Computed values

Within GGA-PBEsol, Fe3Co2Ni in Cmmm (+3% uniaxial strain along [100]) is found to have a V/N of 11 Å^3/atom.
Within GGA-PBE, rhombohedral manganese tin titanium oxide (Mn2SnTiO6) in R3 is found to have a V/N of 12 Å^3/atom.
Ge3SiO8 in Cmmm (+1% biaxial strain in the (001) plane) was studied in r²SCAN, where its V/N equals 9 Å^3/atom.
trigonal CGeSi4 in P3m1 was studied in RPBE, where its V/N equals 18 Å^3/atom.